Computed values

When B1 AlN is calculated with PBE0@PBE, the computed band gap is 6.69 eV. In the lab, AlN (wurtzite, P63mc) shows a band gap of 6.28 eV (300 K).

We ran HSE06@PBE on Zn2SeTe (space group P3m1) and found that its computed band gap is 1.36 eV. In experiments on ZnSe0.5Te0.5 (alloy, F-43m), the band gap is 2.12 eV.

We ran SCAN on the (10-10) facet of ZnPbSSe (space group P6_3mc, No. 186) (10.2 Å film) and found that its computed band gap is 1.32 eV.

We ran LDA on a sheet of In2TeSe (space group Cm) (2 layers) and found that its computed band gap is 0.81 eV.

When a 2D sheet of GaInSe2 (space group P6_3mc, No. 186) (3 layers) is calculated with r²SCAN+D3(BJ), the computed band gap is 1.14 eV.

We ran r²SCAN on HfSiO4 (space group P2_1, No. 4) and found that its computed band gap is 5.28 eV. In the lab, HfSiO4 (amorphous) shows a band gap of 6.0 eV.

When the (110) facet of CdAuSb (space group F-43m, No. 216) (7.1 Å film) is calculated with GGA-PBE, the computed band gap is 0.00 eV.

When a 2D sheet of SnGeBi4Te8 (space group C2/m, No. 12) (1 layer) is calculated with HSE, the computed band gap is 1.06 eV.